Q: What does PBEsol on HSE06 geometries give for a F dopant on an O site in rutile (titanium dioxide) (charge 0, spin 1/2, about Cs symmetry, nucleus: Ti with 6 O at 1.92 to 2.00 Å, 3.5 Å from the atom with the most spin) (remark: hardly checked against measurements for such a metal; much of the isotropic part may be the PAW potential's error; the orbital term is left out, and may be large)?
A: The isotropic part of the ⁴⁷Ti hyperfine tensor is -1.59 MHz.